Calculated properties

Compound	System	Functional	Remark	Result
two-atom system of uncharged Lu and Re in free space	b = 0 trajectory on the lowest electronic state found, as a function of relative translational energy	scalar-relativistic r²SCAN	not checked against measurements	distance of closest approach at 300 eV 0.970 Å; distance of closest approach at 1000 eV 0.751 Å; distance of closest approach at 3000 eV 0.574 Å
two-atom system of uncharged Re and Tl in free space	b = 0 trajectory on the lowest electronic state found, as a function of relative translational energy	scalar-relativistic CCSD(T)	not checked against measurements; lacks spin-orbit coupling, which matters here; less sure, as one determinant describes the pair poorly	distance of closest approach at 1 eV 2.271 Å; distance of closest approach at 3 eV 2.105 Å
an isolated pair of neutral Ta and Pb atoms	lowest electronic state found, head-on collision, by centre-of-mass energy	scalar-relativistic Hartree-Fock	not checked against measurements; lacks spin-orbit coupling, which matters here	distance of closest approach at 1 eV 2.300 Å; distance of closest approach at 3 eV 2.164 Å; distance of closest approach at 10 eV 1.898 Å; distance of closest approach at 30 eV 1.612 Å; distance of closest approach at 100 eV 1.299 Å